Computed values

At the r2SCAN level, In2AlGaSe6 (P1) shows a lowest optical phonon frequency at Γ (imaginary shown as negative) of 43.46 cm-1, an average ε∞ of 6.531 and an orientationally averaged refractive index in the long-wavelength limit of 2.555.

At the HISS level, Cd2HgZnTe4 (P3m1) shows a lowest optical phonon frequency at Γ (imaginary shown as negative) of 23.47 cm-1.

According to PET-OMat-S (machine-learned potential), ordered CdSnP1.5Sb0.5 (C2) (+4.5% equibiaxial strain in (010)) has a lowest optical phonon frequency at Γ (imaginary shown as negative) of 48.75 cm-1.

At the HSE06 level, AsCaMgPSr (Cmc2_1) (external pressure of 1 GPa) shows a lowest optical phonon frequency at Γ (imaginary shown as negative) of 83.28 cm-1.